Simulation summary

r2SCAN+rVV10 gives free-OH-terminated a-SiO2 with 5.5 HCl/nm² adsorbed (rearranged structure) (1.45 nm² cell) (remark: a rebuilt layer, which a real surface needn't reach; one patch of a glass that a learned potential made) a mean Bader charge after the modification (surface O bonded to 1 H of the added atoms) of -1.48 e, a mean length of the intact back bonds to Si before the modification (surface O bonded to 1 H of the added atoms) of 1.631 Å and a mean length of the intact back bonds to Si after the modification (surface O bonded to 1 H of the added atoms) of 1.625 Å.